Computed values

We ran LAK with a full core hole on r²SCAN geometries on an O atom (neighbours Ga at 1.97 Å (which has 5 O), Zn at 2.04 Å (4 O), In at 2.09 Å (5 O), In at 2.33 Å (7 O)) in amorphous indium gallium zinc oxide with an atomic ratio of In:Ga:Zn = 5:1:3 (defect-free quenched configuration #5, spectral broadening 1 eV, measured ZnO peak used as the energy calibration standard) (remark: not checked against measurements; a learned potential made the glass) and found that its O K-edge absorption cross section at the 1st of 2 peaks is 0.95 Mb and its O K-edge XAS peak cross-section (peak 2 of 2) is 0.73 Mb.
We ran r²SCAN with half a core hole on an O atom (neighbours Ga at 1.82 Å (which has 4 O), Ga at 1.84 Å (4 O), Zn at 1.97 Å (4 O)) in amorphous In-Ga-Zn oxide (In:Ga:Zn = 1:3:6) (defect-free, quenched sample 6, 1 eV broadening, energy scale calibrated to ZnO's measured peak) (remark: not checked against measurements; a learned potential made the glass) and found that its O K-edge absorption cross section at the 1st of 2 peaks is 1.54 Mb and its O K-edge XAS peak cross-section (peak 2 of 2) is 0.44 Mb.
When an O atom (neighbours Zn at 1.89 Å (which has 4 O), In at 2.03 Å (5 O), In at 2.17 Å (6 O)) in amorphous indium gallium zinc oxide with an atomic ratio of In:Ga:Zn = 2:2:1 (defect-free quenched configuration #6, spectral broadening 1 eV, measured ZnO peak used as the energy calibration standard) is calculated with r²SCAN with a full core hole (remark: not checked against measurements; a learned potential made the glass), the O K-edge absorption cross section at the 1st of 3 peaks is 0.78 Mb, the O K-edge XAS peak cross-section (peak 2 of 3) is 1.02 Mb and the peak absorption cross section σ$_{peak}$ at the oxygen K edge (3rd peak out of 3) is 0.44 Mb.
We ran LAK with a full core hole on r²SCAN geometries on an O atom (neighbours Ga at 1.89 Å (which has 4 O), Zn at 1.99 Å (4 O), Zn at 2.00 Å (4 O), Zn at 2.11 Å (4 O)) in amorphous Ga-Zn oxide (Ga:Zn = 1:2) (defect-free, quenched sample 6, 1 eV broadening, energy scale calibrated to ZnO's measured peak) (remark: not checked against measurements; a learned potential made the glass) and found that its O K-edge absorption cross section at the 1st of 2 peaks is 1.21 Mb and its O K-edge XAS peak cross-section (peak 2 of 2) is 0.42 Mb.